| Crystal | Symmetry | Case | Theory | Remark | Result |
|---|---|---|---|---|---|
| rhombohedral Al3B4N7 | No. 160 | at 2.5 GPa | PBEsol+D3(BJ) | - | computed smallest direct gap 3.947 eV |
| epsilon-Ag3Sn | - | +1.5% [010] uniaxial strain, lateral dimensions fixed | rev-vdW-DF2 | - | density of states within about 0.2 eV of the Fermi level 0.268 states/eV per atom |
| Ge5SnS5Te | P3m1 | -2.4% biaxial strain in the (0001) plane | r2SCAN+rVV10 | doubtful: it relaxed to a cell whose proportions differ from the given one's by over 8% | volume 24.2 Å³ per atom |
| trigonal AlIr2Sn2 | No. 164 | - | MACE-MPA-0 (machine-learned potential) | - | bulk modulus 156 GPa |
| rhombohedral Pb3Zn2Se5 | No. 160 | with the lattice vectors of Pb3Zn2S5 | rVV10 | without LO-TO splitting | top optical phonon 266 cm⁻¹ |
| cubic KSrRhH6 | No. 216 | +3% equibiaxial strain in (110) | r²SCAN | without LO-TO splitting | top optical phonon 1891 cm⁻¹ |
| monoclinic GaAl3PN3 | No. 6 | - | PBEsol | - | bulk modulus 153 GPa |
| tetragonal TiPd2Cd | No. 123 | - | PET-OMAD-S (machine-learned potential) | doubtful: the cell is unstable against strain in DFT | elastic constant C44 66.87 GPa; Poisson's ratio (Hill average) 0.403 |
| cubic ordered MgTe0.25Se0.75 | No. 221 | +2% equibiaxial strain in (111) | PET-OMat-S (machine-learned potential) | - | lowest optical phonon at the zone centre (negative if imaginary) 46.57 cm⁻¹ |
| tetragonal Zr3MoPt2 | No. 123 | - | PET-OMat-S (machine-learned potential) | - | lowest optical phonon at the zone centre (negative if imaginary) 56.28 cm⁻¹ |
| rhombohedral Ge3SeS5 | No. 146 | - | r2SCAN+D3(BJ) | - | computed band gap 0.77 eV |
| tetragonal CaRuO4 | No. 88 | - | PBEsol | - | net moment 0.00 μB per atom |